ordered RbO2I0.25Cl0.75 in No. 44 / MACE-MPA-0 (machine-learned potential) / transverse speed of sound in a polycrystal 1.628 km/s / elastic Debye temperature 191.8 K
Ni7RhPd2 in No. 5 / MACE-MPA-0 (machine-learned potential) / transverse speed of sound in a polycrystal 2.913 km/s / elastic Debye temperature 420.5 K